DFT results

According to DFT (PBEsol), a neutral Ga vacancy in zinc-blende GaSb (simulation box of 32 atoms) has an average outward movement of the atoms coordinating the defect site of -0.391 Å and a largest atomic shift in the host crystal of 0.391 Å.

According to MS-B86bl, a neutral Si vacancy (next to 3 C) in Si5C2Sn3 in Cm (30-atom cell, from the pure elements) (remark: doubtful: it includes the strain energy of another functional's geometry) has a defect formation enthalpy ΔHf of 3.70 eV.

At the hybrid DFT (HSE06) level, the (001) facet of Rh-Pt-Pd compound RhPt₈Pd₂ in C2/m (5.9 Å thick film) shows an E_vac − EF of 5.15 eV.

According to r²SCAN+D3(BJ), vanadium on the W site (next to 5 S and 1 Te) in a sheet of ordered WS₁.₅Te₀.₅ (1/12 substitution) (remark: doubtful) has an E_vac − E_CBM of 5.68 eV.

At the HISS level, the Mo-Ni compound MoNi₅ in F-43m shows a D(E) averaged from about 0.4 eV below to about 0.4 eV above EF of 0.580 states/eV per atom.

According to DFT (r2SCAN), Mn on the Co site in cobalt tin fluoride CoSnF₆ in R-3 (1/4 substitution) has a lattice parameter a of 5.194 Å, a cell length c of 13.95 Å, a doped-site bond distance d_avg, averaged over the 6 nearest neighbours of 2.085 Å and a volumetric strain based on volume per atom of 1.807 %.

According to PET-OMat-S (machine-learned potential), Ca on the Ti site in Ti₂AlC MAX phase in P6₃/mmc (1/16 substitution) has a ΔE_sub of 3.20 eV.

According to DFT-LDA, the (100) surface of In4AlP5 in I-4m2 (6.1 Å film) has a specific surface energy of 0.92 J/m^2.

At the DFT (r2SCAN) level, Pb₄Cd₃Te₃Se₄ in Cm shows a ΔEf of -0.55 eV/atom.

At the HSE12s level, a neutral P vacancy in V5B2P in I4/mcm (32-atom cell) shows a D(E) averaged from about 0.4 eV below to about 0.4 eV above EF of 0.336 states/eV per atom.

At the DFT (r2SCAN) level, the (110) facet of rubidium uranium gold selenide RbUAuSe₃ in Cmcm (4.0 Å thick film) (remark: doubtful: it includes the strain energy of another functional's geometry) shows a specific surface energy of 0.55 J/m^2.

According to HSE06+D3(BJ), a sheet of sodium zirconium chloride Na₂ZrCl₆ in R-3 (thickness of 4 layers) (remark: doubtful) has an effective mass of electrons of 2.43 m_0.

At the DFT-LDA level, a neutral C vacancy (site 2 of 2) in Si₈C₇Ge in F-43m (simulation box of 64 atoms) (remark: doubtful) shows a net magnetic moment of the simulation cell (spin only) of 0.247 μB and a largest local spin magnetic moment μ_spin of 0.013 μB.

According to PET-MAD-S 1.6 (machine-learned potential), Hf on the Y site in Y-Ni-In compound YNiIn in P31m (1/9 substitution) has a ΔE_sub of 0.48 eV.

According to MACE-MPA-0+D3(BJ) (machine-learned potential), the lithium barium bismuth oxide LiBa₄Bi₃O₁₂ in Im-3m has a ΔEf of -2.04 eV/atom.

At the DFT (r2SCAN) level, the (001) facet of hafnium cobalt silicide HfCoSi₂ in Cmcm (5.8 Å thick film) shows a D(E) averaged from about 0.2 eV below to about 0.2 eV above EF of 0.585 states/eV per atom.